Mn$_{2}$Ni$_{2}$N (space group Cmmm, No. 65) | DFT-PBE (remark: doubtful) | DOS spin polarization near E$_{F}$ -25.75 %
Mn$_{6}$GaCuN$_{2}$ (space group Fm$\bar{3}$m, No. 225) | DFT (LDA) | DOS spin polarization near E$_{F}$ 13.38 % | largest atomic spin magnetic moment 0.747 μB
Fe$_{2}$O$_{3}$ (space group R$\bar{3}$c, No. 167), (0001) in-plane biaxial strain of +3% | DFT-PBEsol | DOS spin polarization near E$_{F}$ -98.20 % | largest atomic spin magnetic moment 0.944 μB | average in-plane normal stress (+ tensile, − compressive) 9.868 GPa; vs lab value: unstrained Fe2O3 (α, R-3c): ordered moment = 4.9 μB (for Fe, 4.2 K)
W$_{4}$VN$_{5}$ (space group I4/m, No. 87), under 1.5 GPa | BLYP | DOS spin polarization near E$_{F}$ 56.02 %
HfTi$_{2}$VO$_{8}$ (space group Pmmm, No. 47), +1% [001] uniaxial strain | DFT-PBE | DOS spin polarization near E$_{F}$ 91.39 % | largest atomic spin magnetic moment 1.000 μB | strain energy 1.224 meV per atom | axial stress under uniaxial loading (tensile positive) 3.490 GPa
RhCu (space group P$\bar{6}$m2, No. 187) | DFT-PBEsol (remark: doubtful) | DOS spin polarization near E$_{F}$ -23.64 %
Mg$_{2}$LaNi$_{9}$ (space group R$\bar{3}$m, No. 166), (0001) in-plane biaxial strain of -1% | optB88-vdW (remark: doubtful) | DOS spin polarization near E$_{F}$ -13.66 %
CrSn$_{2}$ (space group P6$_{4}$22, No. 181) | PW91 (remark: not the ground state; doubtful) | DOS spin polarization near E$_{F}$ 13.14 %